Simulation summary

Calculations on the reaction HfCp(NMe2)3 → Hf(C5H5)(NMe2)2* + NMe2* (opening one of the surface's Si-O bonds; HfCp(NMe2)3 = (cyclopentadienyl)tris(dimethylamido)hafnium) on dried amorphous SiO2, with strained, exposed Si and 1.4 free OH per nm² (1.45 nm² cell, gas at 10 Pa) with transition-state theory on rev-vdW-DF2//r²SCAN+rVV10 (remark: this method missed its lab check on sticking probabilities; a lower path may exist; an unconfirmed saddle; one patch of a glass that a learned potential made; the adsorbed molecule has a nearly broken bond; the slab has a lower form; with estimated vibrations) yield a log10 of the net rate per site in s⁻¹ at 150 °C, ignoring competing reactions of 2.3, a log10 of the net rate per site in s⁻¹ at 250 °C, ignoring competing reactions of 4.0, a log10 of the net rate per site in s⁻¹ at 350 °C, ignoring competing reactions of 4.0 and a log10 of the net rate per site in s⁻¹ at 450 °C, ignoring competing reactions of 4.0.